Computed values

We ran HSE06 hybrid DFT on a (10$\bar{1}$0) slab of 6H hexagonal perovskite Ba$_{3}$Cr$_{2}$MoO$_{9}$ (2 O termination above Ba$_{2}$Cr$_{2}$O$_{2}$, from the bulk band edges) and found that its CBM depth below vacuum is 2.69 eV.

We ran r2SCAN meta-GGA on a (001) slab of InSb(P$_{2}$O$_{7}$)$_{2}$ (Pna2$_{1}$, #33) (2 O termination above O, from the bulk band edges) and found that its CBM depth below vacuum is 5.98 eV.

We ran r2SCAN meta-GGA on the (31-1) surface of Ca2ZrTiN4 (P2/m) (ending in Ca2ZrTiN4 over Ca2ZrTiN4, from the bulk band edges) and found that its CBM depth below vacuum is 2.41 eV.

When the (30-1) surface of Mg2Cd2TeSe3 (C2) (ending in Mg2Cd2TeSe3 over Mg2Cd2TeSe3, from the bulk band edges) is calculated with HSE06 hybrid DFT, the CBM depth below vacuum is 4.01 eV.

We ran HSE06 hybrid DFT on a (11$\bar{2}$0) slab of BaGe$_{7}$P$_{12}$ (R$\bar{3}$, #148) (Ge termination above P, from the bulk band edges) and found that its CBM depth below vacuum is 3.45 eV.

We ran HSE06 hybrid DFT on a ($\bar{1}$12) slab of TiSn$_{4}$O$_{10}$ (P$\bar{1}$, #2) (5 O termination above Ti$_{2}$Sn$_{8}$O$_{10}$, from the bulk band edges) and found that its CBM depth below vacuum is 5.30 eV.

We ran HSE06 hybrid DFT on a (110) slab of CsHg$_{5}$Cl$_{11}$ (C2/m, #12) (Cl termination above Cl and Hg, from the bulk band edges) and found that its CBM depth below vacuum is 3.94 eV.

When the (110) surface of Sn2SiS4 (P21/c) (ending in Sn over S, from the bulk band edges) is calculated with r²SCAN+rVV10, the CBM depth below vacuum is 3.37 eV.

We ran r²SCAN+rVV10 on a (001) slab of CuSiF$_{6}$·4H$_{2}$O (P2$_{1}$/c, #14) (FH$_{2}$ termination above FO, from the bulk band edges) and found that its CBM depth below vacuum is 4.54 eV.

We ran r²SCAN+rVV10 on the (100) surface of cotunnite (PbCl2) (Pnma) (ending in Cl over Pb and Cl, from the bulk band edges) and found that its CBM depth below vacuum is 3.33 eV.

We ran r²SCAN+rVV10 on a (0001) slab of 4H-SnSe$_{2}$ (Se termination above Sn, from the bulk band edges) and found that its CBM depth below vacuum is 5.51 eV. Measurements on SnSe2 (P-3m1) find an electron affinity of 5.18 eV (n-type).

We ran HSE06 hybrid DFT on a (102) slab of KSn$_{2}$Cl$_{5}$ (I4/mcm, #140) (Sn termination above Cl, from the bulk band edges) and found that its CBM depth below vacuum is 2.87 eV.

We ran r²SCAN+rVV10 on a (210) slab of ordered AlSb$_{0.75}$As$_{0.25}$ (P$\bar{4}$3m, #215) (half a layer of Al termination above 2 Sb, from the bulk band edges) and found that its CBM depth below vacuum is 3.97 eV.

We ran r2SCAN meta-GGA on the (11-20) surface of La3AgSiS7 (P63) (ending in La over S, La and 2 S, from the bulk band edges) and found that its CBM depth below vacuum is 2.18 eV.

We ran HSE06 hybrid DFT on a (111) slab of Rb$_{2}$B$_{12}$H$_{12}$ (Fm$\bar{3}$, #202) (3 H termination above Rb, from the bulk band edges) and found that its CBM depth below vacuum is 0.80 eV.

When a (0001) slab of RbW$_{3}$Cl$_{9}$ (P$\bar{3}$, #147) (Rb termination above 6 Cl, from the bulk band edges) is calculated with r²SCAN+U, the CBM depth below vacuum is 4.29 eV.

We ran r2SCAN meta-GGA on a (110) slab of Ca$_{2}$NbN$_{3}$ (C2/c, #15) (Ca termination above N and Ca, from the bulk band edges) and found that its CBM depth below vacuum is 0.79 eV.

When a (102) slab of Cu$_{2}$AlBSe$_{4}$ (I$\bar{4}$, #82) (Se termination above Cu$_{2}$AlBSe$_{2}$, from the bulk band edges) is calculated with r2SCAN meta-GGA, the CBM depth below vacuum is 3.48 eV.

When a (021) slab of CsAgBr$_{2}$ (Cmcm, #63) (Br termination above Ag, from the bulk band edges) is calculated with r²SCAN+rVV10, the CBM depth below vacuum is 4.19 eV.

We ran r²SCAN+U on a (100) slab of CaNiVO(PO$_{4}$)$_{2}$ (Pnma, #62) (half a layer of O termination above P, Ca, O, O, half a layer of O and V, from the bulk band edges) and found that its CBM depth below vacuum is 5.61 eV.

When a (0001) slab of α-Zr$_{2}$N$_{2}$S (half a layer of S termination above Zr, from the bulk band edges) is calculated with r2SCAN meta-GGA, the CBM depth below vacuum is 5.44 eV.

When a (001) slab of celestine (SrSO$_{4}$) (Pnma, #62) (O termination above O and Sr, from the bulk band edges) is calculated with r2SCAN meta-GGA, the CBM depth below vacuum is 0.83 eV.

When the (100) surface of MgCl2·H2O (Pnma) (ending in Cl over H, from the bulk band edges) is calculated with r²SCAN+rVV10, the CBM depth below vacuum is 1.63 eV.

We ran HSE06 hybrid DFT on a (301) slab of Ag$_{2}$PdF$_{4}$ (I4/mmm, #139) (AgF$_{2}$ termination above Pd, from the bulk band edges) and found that its CBM depth below vacuum is 4.04 eV.

We ran r²SCAN+U on a (01$\bar{1}$2) slab of AgCoF$_{3}$ (R$\bar{3}$c, #167) (AgF termination above F, from the bulk band edges) and found that its CBM depth below vacuum is 4.13 eV.

We ran r²SCAN+rVV10 on a (001) slab of Sr$_{3}$ScSb$_{3}$ (P2$_{1}$/c, #14) (Sr termination above Sb, from the bulk band edges) and found that its CBM depth below vacuum is 2.16 eV.

We ran HSE06 hybrid DFT on a (11$\bar{1}$) slab of PdSO$_{4}$ (C2/c, #15) (O termination above SO, from the bulk band edges) and found that its CBM depth below vacuum is 5.28 eV.

We ran r²SCAN+rVV10 on a (210) slab of pyrite-type MgTe$_{2}$ (half a layer of Mg termination above Te, from the bulk band edges) and found that its CBM depth below vacuum is 4.10 eV.

We ran HSE06 hybrid DFT on a (010) slab of Ir$_{2}$S$_{3}$ (Pbcn, #60) (S termination above 2 S, from the bulk band edges) and found that its CBM depth below vacuum is 4.52 eV.

When the (001) surface of Y5GaS9 (P-1) (ending in S over S and Y, from the bulk band edges) is calculated with r²SCAN+rVV10, the CBM depth below vacuum is 3.77 eV.

We ran HSE06 hybrid DFT on a (100) slab of SiO$_{2}$ (Fd$\bar{3}$m, #227) (half a layer of O termination above Si, from the bulk band edges) and found that its CBM depth below vacuum is 1.15 eV. As measured, SiO2 (amorphous) has an electron affinity of 0.9 eV (298 K).

We ran r²SCAN+rVV10 on a (001) slab of BaGa$_{2}$Se$_{4}$ (Cccm, #66) (half a layer of Ba termination above Se, from the bulk band edges) and found that its CBM depth below vacuum is 2.08 eV.